{"compound": "a-SiO2 with 2.1 OSiMe3/nm² and 2.1 OH/nm²", "system": "etch step (*O)3Si(OH) + HF(g) + H2O(g) → (*O)3SiF + H2O(g) + H2O(g) (HF replacing OH, with H2O as the proton's relay), initial d(Si-O) = 1.60, 1.61, 1.62, 1.65 Å at the reacting Si, 1.62 Å bond broken, cell area 1.45 nm²", "method": "transition-state theory on HSE06-D3(BJ)//r2SCAN+rVV10 with a ωB97M-V cluster correction", "remark": "r2SCAN+rVV10 missed its lab check on barriers; one patch of a glass that a learned potential made; one site of one small amorphous model; the products lie above the transition state", "log₁₀ of the surface reaction rate constant k (s⁻¹) from the adsorbed state at 25 °C": -3.7, "log₁₀ of the surface reaction rate constant k (s⁻¹) from the adsorbed state at 250 °C": 2.7, "log₁₀ of the surface reaction rate constant k (s⁻¹) from the adsorbed state at 600 °C": 6.0}
{"compound": "clean Ge(001)-2×1", "system": "reaction SnCl2(g) → SnCl2* (addition to dangling bonds; the Sn atom bridges the two sites) at neighbouring atoms of two dimers in one row (bare Ge and bare Ge), 2.56 nm² cell", "method": "transition-state theory on r2SCAN+rVV10", "remark": "this method missed its lab check on barriers; a barrierless path may exist; a lower path may exist; the saddle may be that of another motion", "log10 k (s⁻¹) for barrier crossing from the adsorbed state, 300 °C": 8.3, "log10 k (s⁻¹) for barrier crossing from the adsorbed state, 400 °C": 9.0, "log10 k (s⁻¹) for barrier crossing from the adsorbed state, 500 °C": 9.5}